Calculations on VW2N3 [P-62c] with SCAN+rVV10 (remark: doubtful: it includes the strain energy of another functional's geometry) yield an enthalpy of mixing ΔH_mix from the P-6m2 end members WN and VN of -82.87 meV per atom.